Computed values

tetragonal P42/nmc Hf0.5Zr0.5O2 with Ge substituting 6.25% of the cations, in-plane cell vectors of the polar phase's (001) plane scaled by -1% biaxial strain, own orientation of lowest energy, one special quasi-random Hf15Zr15Ge2O64 cell / r²SCAN (remark: not checked against measurements; the tetragonal cell is distorted, and is tetragonal only on average) / mean optical permittivity 4.81
charge-compensated Ca-doped tetragonal HfO2 (P42/nmc) with Ca on 3.12% of cation sites and vacancies on 1.56% of O sites, in-plane cell vectors of the polar phase's (111) plane scaled by +1% biaxial strain, own orientation of lowest energy, one special quasi-random Hf31CaO63 cell / LDA (remark: not checked against measurements; the tetragonal cell is distorted, and is tetragonal only on average) / mean optical permittivity 5.09
In/Nb co-doped tetragonal ZrO2 (P42/nmc) with 3.12% In and 3.12% Nb on the cation sites, unstressed, disorder represented by a single Zr30InNbO64 quasirandom cell / GGA-PBEsol (remark: not checked against measurements) / mean optical permittivity 5.60
charge-compensated Y-doped tetragonal HfO2 (P42/nmc) with Y on 6.25% of cation sites and vacancies on 1.56% of O sites, in-plane cell vectors of the polar phase's (001) plane scaled by -2% biaxial strain, own orientation of lowest energy, one special quasi-random Hf30Y2O63 cell / GGA-PBEsol (remark: not checked against measurements) / mean optical permittivity 5.14
polar orthorhombic (Pca21) ZrO2 with Ga on 3.12% of the cation sites and Nb on 3.12% of the cation sites, stress-free, one quasi-random Zr30GaNbO64 cell / GGA-PBEsol (remark: not checked against measurements) / mean optical permittivity 5.55
Al-doped monoclinic Hf0.5Zr0.5O2 (P21/c) with Al on 12.5% of cation sites and charge-compensating vacancies on 3.12% of O sites, in-plane cell vectors of the polar phase's (111) plane scaled by +2% biaxial strain, own orientation of lowest energy, one special quasi-random Hf14Zr14Al4O62 cell / GGA-PBEsol (remark: not checked against measurements) / mean optical permittivity 5.07
tetragonal (P42/nmc) HfO2 with La on 12.5% of the cation sites and compensating vacancies on 3.12% of the O sites, with the dopants clustered on neighbouring sites, fully relaxed Hf28La4O62 supercell / r²SCAN (remark: not checked against measurements; the tetragonal cell is distorted, and is tetragonal only on average) / mean optical permittivity 4.63
Ti-doped monoclinic HfO2 (P21/c) with 18.8% of cation sites substituted, unstressed, disorder represented by a single Hf26Ti6O64 quasirandom cell / r2SCAN+rVV10 (remark: not checked against measurements) / mean optical permittivity 4.95
Ce-doped monoclinic HfO2 (P21/c) with 6.25% of cation sites substituted, unstressed, disorder represented by a single Hf30Ce2O64 quasirandom cell / GGA-PBEsol (remark: not checked against measurements) / mean optical permittivity 5.11
tetragonal (P42/nmc) ZrO2 with S on 3.12% of the anion sites, fully relaxed Zr32O62S2 supercell / GGA-PBEsol (remark: not checked against measurements; the tetragonal cell is distorted, and is tetragonal only on average) / mean optical permittivity 5.74
Te-alloyed polar Pca2₁ HfO2 with Te on 12.5% of cation sites, unstressed, disorder represented by a single Hf28Te4O64 quasirandom cell / GGA-PBEsol (remark: not checked against measurements) / mean optical permittivity 5.48
tetragonal P42/nmc HfO2 with Zr substituting 25% of the cations, unstressed, disorder represented by a single Hf24Zr8O64 quasirandom cell / LDA (remark: not checked against measurements) / mean optical permittivity 5.32
tetragonal (P42/nmc) Hf0.5Zr0.5O2 with Bi on 18.8% of the cation sites and compensating vacancies on 4.69% of the O sites, stress-free, one quasi-random Hf13Zr13Bi6O61 cell / LDA (remark: not checked against measurements; the tetragonal cell is distorted, and is tetragonal only on average) / mean optical permittivity 5.71
polar orthorhombic (Pca21) HfO2 with Y on 6.25% of the cation sites and Nb on 6.25% of the cation sites, stress-free, one quasi-random Hf28Y2Nb2O64 cell / r2SCAN+rVV10 (remark: not checked against measurements) / mean optical permittivity 4.81
charge-compensated Zn-doped tetragonal ZrO2 (P42/nmc) with Zn on 3.12% of cation sites and vacancies on 1.56% of O sites, in-plane cell vectors of the polar phase's (111) plane scaled by -2% biaxial strain, own orientation of lowest energy, one special quasi-random Zr31ZnO63 cell / LDA (remark: not checked against measurements) / mean optical permittivity 5.54
Y-doped monoclinic Hf0.5Zr0.5O2 (P21/c) with Y on 6.25% of cation sites and charge-compensating vacancies on 1.56% of O sites, unstressed, disorder represented by a single Hf15Zr15Y2O63 quasirandom cell / r2SCAN+rVV10 (remark: not checked against measurements) / mean optical permittivity 4.64
monoclinic polymorph of HfO2 (space group P21/c), lattice-matched to the polar phase's (101) plane under 0% biaxial strain, in its own preferred orientation by energy / r2SCAN+rVV10 (remark: not checked against measurements; the monoclinic phase is strongly distorted) / mean optical permittivity 4.53
C-doped monoclinic HfO2 (P21/c) with 3.12% of cation sites substituted, unstressed, disorder represented by a single Hf31CO64 quasirandom cell / LDA (remark: not checked against measurements) / mean optical permittivity 4.89
Ta,N-codoped polar orthorhombic ZrO2 (Pca2₁) with Ta on 3.12% of cation sites and N on 1.56% of anion sites, unstressed, disorder represented by a single Zr31TaO63N quasirandom cell / LDA (remark: not checked against measurements) / mean optical permittivity 5.59
Fe-doped monoclinic HfO2 (P21/c) with Fe on 18.8% of cation sites and charge-compensating vacancies on 4.69% of O sites, unstressed, disorder represented by a single Hf26Fe6O61 quasirandom cell / r2SCAN+rVV10 (remark: not checked against measurements; an electronic state is unsure) / mean optical permittivity 4.82
Sc/Nb co-doped tetragonal HfO2 (P42/nmc) with 3.12% Sc and 3.12% Nb on the cation sites, unstressed, disorder represented by a single Hf30ScNbO64 quasirandom cell / r²SCAN (remark: not checked against measurements; the tetragonal cell is distorted, and is tetragonal only on average) / mean optical permittivity 4.71
monoclinic (P21/c) ZrO2 with Ce on 6.25% of the cation sites, stress-free, one quasi-random Zr30Ce2O64 cell / r2SCAN+rVV10 (remark: not checked against measurements) / mean optical permittivity 5.01
tetragonal (P42/nmc) Hf0.5Zr0.5O2 doped with Sn on 6.25% of the cation sites, plus uncompensated vacancies on 1.56% of the O sites, unstressed, disorder represented by a single Hf15Zr15Sn2O63 quasirandom cell / r²SCAN (remark: not checked against measurements; the tetragonal cell is distorted, and is tetragonal only on average) / mean optical permittivity 4.94